Computed values

| compound | space group | system | method | remark | shortest Ca–neighbor distance in the first coordination shell [Å] | first-shell Ca bond distance (max.) [Å] |
|---|---|---|---|---|---|---|
| CaGaGeH | P3m1 | +2% biaxial strain in the (0001) plane, other dimensions held | GGA-PBE | - | 2.471 | 2.471 |
| CaCu2O2 | I41/amd, #141 | shear strain of +2.25% between the [110] and [001] directions | GGA-PBE | doubtful: the cell may not be fully relaxed | 2.274 | 2.274 |